First-principles data

| compound | symmetry | functional | result |
|---|---|---|---|
| Ca3Ga2Sn2 | No. 12 | r²SCAN | field gradient Vzz (Ga) 1.49 ×10²¹ V/m²; field gradient's asymmetry (Ga) 0.39; quadrupole coupling size (Ga) 6.16 MHz; highest NQR line (Ga) 3.16 MHz; field gradient Vzz (Sn) 14.8 ×10²¹ V/m²; field gradient's asymmetry (Sn) 0.33 |
| Mg3RhPt2In3 | No. 189 | r²SCAN | field gradient Vzz (Mg) -0.48 ×10²¹ V/m²; field gradient's asymmetry (Mg) 0.31; quadrupole coupling size (Mg) 2.32 MHz; highest NQR line (Mg) 0.683 MHz; field gradient Vzz (Rh) 4.55 ×10²¹ V/m²; field gradient's asymmetry (Rh) 0.00 |
| FeIr5Al4 | P4/mmm | r²SCAN | field gradient Vzz (Fe) -0.79 ×10²¹ V/m²; field gradient's asymmetry (Fe) 0.00 |
| Th(SO4)(OH)2 | No. 62 | r²SCAN | field gradient Vzz (Th) 20.5 ×10²¹ V/m²; field gradient's asymmetry (Th) 0.10; quadrupole coupling size (Th) 1543 MHz; highest NQR line (Th) 462 MHz; field gradient Vzz (H) 4.18 ×10²¹ V/m²; field gradient's asymmetry (H) 0.03 |
| K4Y3NpSe8 | R-3m | r²SCAN+rVV10 | field gradient Vzz (Y) 1.24 ×10²¹ V/m²; field gradient's asymmetry (Y) 0.22 |
| CsRbTl2I8 | No. 82 | r²SCAN+rVV10 | field gradient Vzz (Cs) 0.57 ×10²¹ V/m²; field gradient's asymmetry (Cs) 0.00; quadrupole coupling size (Cs) 0.047 MHz; highest NQR line (Cs) 0.010 MHz; field gradient Vzz (Rb) 0.56 ×10²¹ V/m²; field gradient's asymmetry (Rb) 0.00 |
| Pd6Zn5As | No. 71 | r²SCAN | field gradient Vzz (As) 1.97 ×10²¹ V/m²; field gradient's asymmetry (As) 0.72; quadrupole coupling size (As) 14.8 MHz; highest NQR line (As) 8.01 MHz |
| AlH2P3O10 | No. 14 | r²SCAN | field gradient Vzz (Al) -0.67 ×10²¹ V/m²; field gradient's asymmetry (Al) 0.61; quadrupole coupling size (Al) 2.38 MHz; highest NQR line (Al) 0.672 MHz |
| Li3La2CeS6 | No. 12 | r²SCAN | field gradient Vzz (La) 4.25 ×10²¹ V/m²; field gradient's asymmetry (La) 0.02; quadrupole coupling size (La) 21.2 MHz; highest NQR line (La) 4.53 MHz |
| Ce5Ga2Ge | I4/mcm | r²SCAN | field gradient Vzz (Ga) -2.74 ×10²¹ V/m²; field gradient's asymmetry (Ga) 0.34; quadrupole coupling size (Ga) 11.3 MHz; highest NQR line (Ga) 5.76 MHz; field gradient Vzz (Ge) -5.41 ×10²¹ V/m²; field gradient's asymmetry (Ge) 0.00 |
| CaLa2N | No. 160 | r²SCAN+rVV10 | field gradient Vzz (Ca) -1.47 ×10²¹ V/m²; field gradient's asymmetry (Ca) 0.00; quadrupole coupling size (Ca) 1.45 MHz; highest NQR line (Ca) 0.311 MHz; field gradient Vzz (N) 0.07 ×10²¹ V/m²; field gradient's asymmetry (N) 0.00 |
| BaPtIn4 | No. 51 | r²SCAN | field gradient Vzz (Ba) -5.87 ×10²¹ V/m²; field gradient's asymmetry (Ba) 0.60; quadrupole coupling size (Ba) 33.5 MHz; highest NQR line (Ba) 17.7 MHz |
| Ti3Fe8Al | No. 156 | r²SCAN | field gradient Vzz (Al) -0.04 ×10²¹ V/m² |
| LaCu2InGe | No. 129 | r²SCAN | field gradient Vzz (La) 6.64 ×10²¹ V/m²; field gradient's asymmetry (La) 0.00; quadrupole coupling size (La) 33.1 MHz; highest NQR line (La) 7.09 MHz; field gradient Vzz (In) -8.69 ×10²¹ V/m²; field gradient's asymmetry (In) 0.00 |
| FrYbCuS3 | Cmcm | r²SCAN+rVV10 | field gradient Vzz (Fr) 20.1 ×10²¹ V/m²; field gradient's asymmetry (Fr) 0.43; field gradient Vzz (Cu) -3.14 ×10²¹ V/m²; field gradient's asymmetry (Cu) 0.33; quadrupole coupling size (Cu) 16.7 MHz; highest NQR line (Cu) 8.50 MHz |
| SrCrF6 | No. 12 | r²SCAN+U | field gradient Vzz (Sr) -2.78 ×10²¹ V/m²; field gradient's asymmetry (Sr) 0.76; quadrupole coupling size (Sr) 20.5 MHz; highest NQR line (Sr) 3.26 MHz; field gradient Vzz (Cr) -10.9 ×10²¹ V/m²; field gradient's asymmetry (Cr) 0.30 |